- trigonal Bi4As2S3 (P-3m1): r2SCAN+rVV10 net magnetic moment μ 0.00 μ_B/atom